| Crystal | Space group | Case | Method | Volume [Å³/atom] |
|---|---|---|---|---|
| orthorhombic RbMg$_{3}$ZnPAs$_{2}$ | #25 | - | PBEsol | 23.8 |
| rhombohedral Ba$_{2}$PdCu | #160 | - | HISS | 38.3 |
| Zn4SeS2Te | I-4 | - | Stillinger-Weber (force field) | 22.8 |
| monoclinic Pb$_{6}$STe$_{5}$ | #12 | - | optB88-vdW | 35.2 |
| monoclinic PtCu$_{3}$ | #12 | - | N12 | 12.6 |
| trigonal BaPbSO$_{6}$ | #149 | - | PBEsol | 14.5 |
| cubic Pb$_{3}$P$_{4}$ | #215 | - | r²SCAN+D3(BJ) | 27.2 |
| tetragonal MgAu$_{2}$Al | #123 | - | r²SCAN+SOC | 16.7 |
| tetragonal YHfCu$_{2}$ | #123 | - | MS-B86bl | 18.8 |
| Ba3OS2 | P-3m1 | +1.6% uniaxial strain along [1-100] | LDA | 26.9 |
| rhombohedral CaHgAsCl | #166 | - | LDA+U | 23.3 |
| Hf2N2Se | Immm | - | r2SCAN | 17.3 |